RPBE//rev-vdW-DF2 gives the reaction Rh(MeCp)(chd)* → Rh(cyclo[C(CH2)CHCHCHCH])(chd)* + H* on Rh(211) (chd: 1,3-cyclohexadiene) (remark: an adsorbate's ring lies on the surface, and has nearly left its metal) an E_TS − E_IS, with the adsorbed reactant as initial state of 0.59 eV. rev-vdW-DF2 gives an ordered monolayer of the sulfonic acid C6H6O3S (R-SO3H → RSO3* + H*, R = phenyl, H* on a surface anion) on pristine (110) surface of rutile TiO2 (grafting density 3.49 molecules/nm², 2 per simulation cell) (remark: this kind of calculation missed its lab check; sensitive to the slab's thickness; such tilts were far too large) an avg. tail tilt vs. surface normal of 38 deg. harmonic transition-state theory on rev-vdW-DF2 predicts that dissociation of adsorbed SiH4 into adsorbed SiH3 and adsorbed H on Ni-terminated δ-Ni2Si(100), axes ordered b < a < c, at a CO precoverage of 5.7 nm⁻² (1.05 nm² surface supercell) (remark: this method missed its lab check on clean surfaces' barriers; the layer rearranges into a higher form than its reference, and a lower one may exist; no saddle was found on the path) has a base-10 logarithm of the per-site reverse rate constant in s⁻¹ at 300 °C and unit coverages of 13.1 and a log10 γ (reaction probability per gas-phase collision with the surface, no blocking by the layer, 300 °C) of 0.0. hybrid DFT (HSE06) predicts that an O atom (bonded to 1 Si at 1.60 Å and 1 Ga at 1.80 Å with an angle of 119°; 5.8 Å from the defect's centre; 1.1 Å into the amorphous SiO2 from the interface at the Ga face (0001) of GaN) at an O vacancy with added H (charge +1; 0.9 Å into the amorphous SiO2 from the interface at the Ga face (0001) of GaN) in a stack of SiO2 on the polar planes of GaN (remark: one small model of the interface) has a net charge on O from ground-state IAO population analysis of -0.88 e. r2SCAN+rVV10 gives the reaction PH3(g) + Cl* → PH2* + HCl(g) (exchange with a surface group; the two bonds swap partners) at a surface Ge atom on Cl-covered Ge(001)-2×1 (2.56 nm² cell) a difference in zero-point energy between the transition state and the adsorbed state of -0.09 eV, a zero-point vibrational contribution to the energy of the activated complex, relative to the separated reactants of -0.02 eV, a ZPE shift of the initial-state adsorption energy (before reaction) of 0.07 eV and a zero-point vibrational energy (ZPVE) correction to the reaction energy between separated reactants and separated products of -0.01 eV. hybrid DFT (HSE06) predicts that a pair made of an interstitial H atom and a Ti-for-Hf substitution (H_i–Ti_Hf) in baddeleyite-type hafnium oxide (total spin moment of 0 μB in the -1 charge state and 1 μB in the -2 charge state, with a metastable structure in the -2 charge state) (remark: one charge is never the lowest (negative U); the pair isn't bound at some charges; such values missed their lab check) has a lattice relaxation energy in charge state -1, starting from the relaxed structure of charge state -2 of 1.20 eV, a Huang-Rhys parameter for charge state -1, from the relaxed geometry of charge state -2 of 29, a ħΩ (charge -1, -1/-2 configuration coordinate) of 36 meV, a lattice relaxation energy in charge state -2, starting from the relaxed structure of charge state -1 of 1.21 eV, a Huang-Rhys parameter for charge state -2, from the relaxed geometry of charge state -1 of 27 and a ħΩ (charge -2, -1/-2 configuration coordinate) of 39 meV. DFT (PBEsol) gives the band of the Ga-N stretch of NH2 bonded to Ga and Hf (mixed with the Ga-N stretch of NH bonded to Ga and Hf; Hf-N stretch of NH bonded to Ga and Hf; one mode per cell) at the reacting site after the step N-H* + HfCl4 → N-HfCl3* + HCl on GaN(10-10) with NH2 and H coadsorbed one per site on all first-layer Ga and N atoms respectively (1.0 nm² supercell) (remark: the product may have lower forms) a harmonic wavenumber of 518 cm-1. rev-vdW-DF2 predicts that Cu(CH3CH(CH2)CH3) adsorbed on Al/Cu-terminated θ-CuAl2(101) (remark: a bond is so stretched that an adsorbate may be little more than its pieces) has a minimum bond length from adsorbed-species copper to surface aluminum of 2.38 Å, a minimum Cu-Cu bond length between adsorbate and surface of 2.54 Å, a minimum bond length from adsorbed-species carbon to surface aluminum of 2.06 Å and a r_max(C–C), adsorbate-internal bonds of 1.54 Å. hybrid DFT (HSE06) gives a C-for-La substitution (CLa) in A-lanthanum oxide (total spin moment of 2 μB in the -3 charge state and 1 μB in the -4 charge state) (remark: the same atoms are lower as another defect) a transition level ε(3-/4-) measured from the VBM of 4.27 eV and a transition level ε(3-/4-) measured down from the CBM of 0.97 eV. TASK on r2SCAN geometries predicts that α-Ga2O3 (R-3c) doped with Mo on 1.56% of the Ga sites (6.5×10²⁰ cm⁻³) (periodic dopants in charge state q = 0, undoped lattice parameters from r2SCAN, w/o SOC) (remark: not checked against measurements; one dopant per cell can't show mixed charge states) has a host-band free-carrier count per dopant of 0.00. HISS gives an interstitial W atom (W_i) in corundum (alumina) (total spin moment of 1 μB in the +1 charge state and 0 μB in the 0 charge state) (remark: this method missed its lab check) a transition level ε(+/0) measured from the VBM of 7.06 eV and a transition level ε(+/0) measured down from the CBM of 2.38 eV. PBEsol on HSE06 geometries gives F on O's site next to La on Zr's site in ZrSiO4 in I41/amd (charge +1, spin 1/2, about C1 symmetry, nucleus: F with 1 Si at 1.65 Å, 1 La at 2.41 Å and 1 Zr at 2.48 Å, part of the defect, 5.44 Å from the atom with the most spin) (remark: the defect's images may have set the spin's place; in a test radical the isotropic part was over 25% off the all-electron value) an a_iso(¹⁹F) of -0.23 MHz and an anisotropic ¹⁹F hyperfine constant b (A∥ = a + 2b) of 0.37 MHz. DFT (PBEsol) predicts that substitutional Pt on the Al site at the 1/2⟨110⟩ 60° dislocation in Al (aluminum) in Fm-3m, no. 225 (b = 1/2⟨110⟩, line direction ⟨110⟩, slip plane (111), defect spacing of 8.5 Å along the line) has a d_NN(Pt) at the dislocation core of 2.64 Å, a Löwdin charge on Pt at the dislocation core of 0.47 e, a lowest-energy site to core center distance of 2.9 Å and an excess Voronoi volume of the lowest-energy site, evaluated in the undecorated dislocation core of -2.3 %. ωB97M-V/C-PCM//B3LYP-D4 predicts that the Ta-O bond-breaking step in wet etching of Ta2O5 (modeled by the TaO(OH)2-OTaO(OH)2 cluster) by liquid water (no extra explicit H2O, [etchant] = 1 M, hydrolytic pathway) (remark: this method missed its lab check; the metal has fewer neighbors than in many solids, so may react far more easily than its film; the metal may hold too few waters; ωB97M-V's barriers on metals are below measured ones; forms with a further bridge, which can be much lower, were left out) has a Δ‡G at 25 °C (greatest increase from the reactants or any preceding local minimum) of 54.8 kJ mol⁻¹ and a log10 of the per-bond transition state theory rate in s⁻¹ at 25 °C in pure H2O of 3.2. rev-vdW-DF2 predicts that the band of the bend of OH bonded to La and Si (mixed with the bend of OH bonded to Si; Si-O stretch of OH bonded to Si; one mode per cell) at the reacting site before the step La-O-H* + HfCl4 → La-O-HfCl3* + HCl (earlier: LaCp3 binds at O-H and loses Cp as CpH, then H2O replaces the grafted group's Cp with OH, releasing CpH (twice)) on α-cristobalite SiO2(101) surface with 4.9 single silanol groups per nm² (1.6 nm² supercell) (remark: not checked against measurements; other bonds also changed, which the equation doesn't show) has an integrated IR absorption intensity per cell, polarised along the surface normal of 15 km/mol. r2SCAN+rVV10 on rescaled rev-vdW-DF2 geometries gives In at one Ti site 4.2 Å deep in the TiN(100) slab (remark: the same calculation in rev-vdW-DF2 missed its lab check on pure metals) a substitutional incorporation energy (In source: gaseous InH3 minus 3/2 H2, Ti sink: crystalline Ti) of 4.01 eV. LAK on r2SCAN geometries predicts that Si3Ge (P-4m2) with N on 3.12% of the Ge sites (3.8×10²⁰ cm⁻³) (ordered alloy, periodic array of neutral dopants, at the undoped r2SCAN lattice, site symmetry m, no spin-orbit coupling) (remark: not checked against measurements; another form is close in energy, and other methods may prefer it) has an undoped-host energy of the Γ–Z conduction valley 0.33 of the way from Γ toward Z, measured from the CBM of 0.156 eV. r2SCAN+rVV10 gives the band of the Ga-O stretch of O bonded to Ga and Mo (mixed with the symmetric Mo-O stretch of O bonded to Ga and Mo; the lower in wavenumber of 2 such; one mode per cell) at the reacting site after the step O-H* + O-MoO2Cl* → (O)2MoO2* + HCl (earlier: MoO2Cl2 binds at O-H and loses Cl as HCl) on amorphous InGaZnO4 with 6.9 OH per nm² (1.2 nm² cell) (remark: not checked against measurements; one small patch, and a learned potential made the glass; the product may have lower forms) an integrated IR absorption intensity per cell, polarised along the surface normal of 6.6 km/mol. RPBE gives Cl diffusion in bulk Ru (remark: the same calculation in r2SCAN missed its lab check) an E_m(Cl_Ru–V_Ru) of 2.73 eV and a migration barrier of the Cl interstitial or interstitialcy of 0.82 eV. ωB97M-V/SMD//B3LYP-D4 gives the second intermediate in the aqueous cleavage of the Si-N bond of Si(NHSiH3)(OH)2-NHSiH3 (a cluster model of silicon nitride) by F⁻ with NH4⁺ (3 further explicit waters, etchant at 1 mol/L, its parts already together, associative path; at this point: adduct) a Si(central)–N(leaving) Wiberg index of 0.41, an IAO net charge q(Si) of the central atom of 1.84 e, an IAO-derived partial atomic charge on the N being displaced of -0.94 e and a Wiberg bond index of the newly formed Si–F bond of 0.49. rev-vdW-DF2 predicts that the reaction Hf(N(CH3)2)3Cp(g) + 2 SiH3Cl(g) → HfSi(s) + SiCl2(g) + 4 C2H4(g) + 3 HCN(g) + 5 H2(g) (remark: this method missed its lab check, putting depositions too far uphill) has a ΔE_elec of reaction of 9.44 eV, a ΔG_rxn (200 °C, each gas at 1 bar) of 1.57 eV, a ΔG_rxn (300 °C, each gas at 1 bar) of 0.15 eV and a ΔG_rxn (400 °C, each gas at 1 bar) of -1.27 eV. RPBE on rescaled r2SCAN geometries gives a free-standing 0.67 nm thick (10-11) film of Ti in P63/mmc (6 atomic layers, both faces Ti-terminated and cut 0.37 Å above the next layer) (remark: functionals differ widely on its moments) a largest local magnetic moment on any atom of 0.85 μ_B, a minimum local magnetic moment (negative if antiparallel to the largest) of -0.85 μ_B and a signed sum of atomic magnetic moments in the 6-atom cell of 0.00 μ_B. DFT (r2SCAN) predicts that MgZnO2 (Pmc21) with 12.5% of the Mg sites occupied by Ce (2.6×10²¹ cm⁻³) (non-SOC calculation, ordered alloy host at its undoped r2SCAN lattice constants, periodic neutral impurity array) (remark: the same calculation in HSE06 missed its lab check; the Fermi level is uncertain) has a Fermi energy E_F above the valence-band maximum (VBM) of 4.142 eV and a shift of the absorption edge to higher energy of 1.509 eV. PBE0-D3(BJ)/SMD//B3LYP-D4 predicts that the aqueous cleavage of the Si-O bond of Si(OH)2-O in the ring Si(OH)2O(SiH2O)3 (a cluster model of SiO2) by H3PO4 with H3O⁺ (3 further explicit waters, etchant at 1 mol/L, its parts already together, associative path) (remark: this method missed its lab check; in ωB97M-V/SMD it lies below a neighboring minimum, so is no barrier from that side) has a Gibbs free energy of the second transition state (H transfer) relative to the separated reactants at 25 °C of 57.8 kJ mol⁻¹.